r2SCAN0 run on indium aluminum nitride (In2AlN3) in C2/m, No. 12 finished: theoretical band gap = 2.85 eV
DFT (PBE) run on Al-Cu compound Al3Cu in I4/mmm, No. 139 finished: density = 3.945 g/cc, avg. NN distance r_NN = 2.776 angstrom, lattice constant a = 3.927 angstrom, c-axis lattice parameter = 7.889 angstrom, Al-site bond length averaged over the 12 nearest neighbours = 2.781 angstrom